## Mo2ZrHfN4 in #8
DFT (PBEsol) results
ρ_calc: 10.14 g/cm3
mean nearest-neighbour (NN) spacing: 2.169 Å
unit-cell parameter a: 5.957 Å
lattice parameter b: 11.04 Å
unit-cell edge length c: 5.952 Å
conventional-cell β: 120.0 °

## RhH3 in #167
DFT (PBE) results
ρ_calc: 6.437 g/cm3
mean nearest-neighbour (NN) spacing: 1.703 Å
unit-cell parameter a: 4.194 Å
unit-cell edge length c: 10.77 Å
average distance from the Rh site to its 6 nearest neighbors: 1.703 Å

## Al2B2N3P in P-6m2
r2SCAN+rVV10 results
formation energy per atom: 0.9 eV atom⁻¹

## Zr2Ag in I4/mmm, +2% uniaxial strain along [100]
MEAM (force field) results
strain-induced change in total energy: 1.098 meV per atom
tension-positive uniaxial stress: 0.718 GPa

## Zr4WC5 in R-3m
RPBE results
remark: doubtful: it includes the strain energy of another functional's geometry
formation energy per atom: -0.7 eV atom⁻¹

## AlGa3O6 in #148
DFT-LDA results
remark: doubtful: it includes the strain energy of another functional's geometry
energy relative to the ordered R3 structure: 3.586 meV per atom

## YSc2N3 in Immm, at 4 GPa
PET-OMAD-S (machine-learned potential) results
softest optical mode frequency at q = 0 (negative if unstable): 198.8 1/cm

## MoCoTa in #156
RPBE results
remark: doubtful: it includes the strain energy of another functional's geometry
formation energy per atom: 0.2 eV atom⁻¹